Simulation summary

V2O3 [C2/c] by r2SCAN+U+rVV10 → theoretical density 4.94 g/cc, energy relative to the most stable decomposition products -52 meV per atom [experiment: V2O3 (karelianite, R-3c): density 5.021 g/cm³]
H2SiO [No. 2] by r2SCAN+D4 → theoretical density 1.56 g/cc, energy relative to the most stable decomposition products 59 meV per atom
V3GeH2 [No. 40] by DFT (r2SCAN) → theoretical density 6.48 g/cc, energy relative to the most stable decomposition products 36 meV per atom, cohesive energy per atom 4.07 eV atom⁻¹, total density of states (TDOS) at E_F 0.41 per eV per atom
Co6RhPd [P-6m2] by DFT (r2SCAN) → theoretical density 9.93 g/cc, energy relative to the most stable decomposition products 25 meV per atom, cohesive energy per atom 4.72 eV atom⁻¹, total density of states (TDOS) at E_F 0.82 per eV per atom
CrMnPt2 [No. 139] by DFT (PBE) → theoretical density 14.34 g/cc, energy relative to the most stable decomposition products -12 meV per atom, cohesive energy per atom 5.19 eV atom⁻¹, total density of states (TDOS) at E_F 0.67 per eV per atom
Co5Pd [No. 189] by DFT (r2SCAN) → theoretical density 9.68 g/cc, cohesive energy per atom 4.56 eV atom⁻¹, total density of states (TDOS) at E_F 0.837 per eV per atom
Ruddlesden-Popper Sr2CoO4 by r2SCAN+rVV10 → theoretical density 5.64 g/cc, cohesive energy per atom 5.26 eV atom⁻¹, total density of states (TDOS) at E_F 0.17 per eV per atom
LiFeO2 [C2/c] by DFT (r2SCAN) → theoretical density 4.41 g/cc, cohesive energy per atom 4.87 eV atom⁻¹ [experiment: LiFeO2 (cubic, Fm-3m): density 4.368 g/cm³ (single crystal)]
Sr3AlO4F [No. 140] by DFT (r2SCAN) → theoretical density 4.87 g/cc, energy relative to the most stable decomposition products -30 meV per atom, cohesive energy per atom 5.71 eV atom⁻¹
Y3Mg2Al9 [No. 71] by DFT (PBE) → theoretical density 3.25 g/cc, cohesive energy per atom 3.63 eV atom⁻¹, total density of states (TDOS) at E_F 0.32 per eV per atom
(SCl3)(SO3Cl) [P3m1] by r2SCAN+D4 → theoretical density 1.97 g/cc
fcc MoH by DFT (r2SCAN) → theoretical density 9.24 g/cc, energy relative to the most stable decomposition products 61 meV per atom, cohesive energy per atom 3.92 eV atom⁻¹, total density of states (TDOS) at E_F 0.47 per eV per atom
Cu2Sb [P4/nmm] by DFT (PBE) → theoretical density 8.27 g/cc, energy relative to the most stable decomposition products 22 meV per atom, cohesive energy per atom 3.22 eV atom⁻¹, total density of states (TDOS) at E_F 0.31 per eV per atom [experiment: density 8.339 g/cm³]
Th3Mn2Co2Si4 [Immm] by DFT (r2SCAN) → theoretical density 8.43 g/cc, energy relative to the most stable decomposition products 8 meV per atom, cohesive energy per atom 5.41 eV atom⁻¹, total density of states (TDOS) at E_F 0.65 per eV per atom
Cs3As5O9 [P31m] by DFT (PBE) → theoretical density 3.70 g/cc, energy relative to the most stable decomposition products -34 meV per atom, cohesive energy per atom 4.10 eV atom⁻¹
LaSc6S8 [R-3] by DFT (PBE) → theoretical density 3.21 g/cc, energy relative to the most stable decomposition products 237 meV per atom, cohesive energy per atom 5.30 eV atom⁻¹, total density of states (TDOS) at E_F 0.65 per eV per atom
orthorhombic La2CoO4 by r2SCAN+U → theoretical density 6.83 g/cc, energy relative to the most stable decomposition products 13 meV per atom
SiH3I [No. 14] by r2SCAN+rVV10 → theoretical density 2.77 g/cc, energy relative to the most stable decomposition products -17 meV per atom, cohesive energy per atom 2.78 eV atom⁻¹
Mn15CrO24 [No. 148] by r2SCAN+U → theoretical density 4.95 g/cc, energy relative to the most stable decomposition products 2 meV per atom
HgI2 [R-3m] by r2SCAN+D4 → theoretical density 4.95 g/cc, energy relative to the most stable decomposition products 152 meV per atom [experiment: HgI2 (α, tetragonal, P42/nmc): density 6.4 g/cm³]
Gd2AlSi2 [Immm] by DFT (r2SCAN) → theoretical density 6.35 g/cc, energy relative to the most stable decomposition products 15 meV per atom, cohesive energy per atom 4.92 eV atom⁻¹, total density of states (TDOS) at E_F 0.37 per eV per atom
NbNiGe [No. 62] by DFT (r2SCAN) → theoretical density 8.78 g/cc, energy relative to the most stable decomposition products -104 meV per atom, cohesive energy per atom 5.52 eV atom⁻¹, total density of states (TDOS) at E_F 0.55 per eV per atom
KCuH2 [No. 140] by DFT (r2SCAN) → theoretical density 2.78 g/cc, energy relative to the most stable decomposition products 130 meV per atom, cohesive energy per atom 2.42 eV atom⁻¹
HoPd4Au2Hg [No. 139] by vdW-DF3-opt2 → theoretical density 14.37 g/cc, energy relative to the most stable decomposition products 4 meV per atom, total density of states (TDOS) at E_F 0.24 per eV per atom
NiAuF6 [No. 2] by r2SCAN+U → theoretical density 6.13 g/cc, energy relative to the most stable decomposition products 2 meV per atom
NdTa3S6 [No. 155] by DFT (PBE) → theoretical density 7.03 g/cc, energy relative to the most stable decomposition products 19 meV per atom
NiScTaO5 [Cmc21] by DFT (PBE) → theoretical density 5.95 g/cc, energy relative to the most stable decomposition products 114 meV per atom, cohesive energy per atom 6.56 eV atom⁻¹
BaPt3Al2 [P6/mmm] by DFT (PBE) → theoretical density 11.09 g/cc, energy relative to the most stable decomposition products -1 meV per atom, cohesive energy per atom 5.18 eV atom⁻¹, total density of states (TDOS) at E_F 0.38 per eV per atom
PbCl2-type EuCl2 by r2SCAN+rVV10 → theoretical density 5.03 g/cc, cohesive energy per atom 4.51 eV atom⁻¹ [experiment: density 4.9 g/cm³ (PbCl2 type, 298 K, X-ray diffraction)]
K5Ti3O8 [P-1] by r2SCAN+rVV10 → theoretical density 2.66 g/cc, energy relative to the most stable decomposition products 145 meV per atom, cohesive energy per atom 5.20 eV atom⁻¹
CeNi2Si2 [I4/mmm] by DFT (PBE) → theoretical density 6.70 g/cc, energy relative to the most stable decomposition products 18 meV per atom, cohesive energy per atom 5.41 eV atom⁻¹, total density of states (TDOS) at E_F 1.21 per eV per atom
Sr3OsO6 [No. 14] by DFT (PBE) → theoretical density 6.09 g/cc, energy relative to the most stable decomposition products 2 meV per atom, cohesive energy per atom 5.41 eV atom⁻¹, total density of states (TDOS) at E_F 0.64 per eV per atom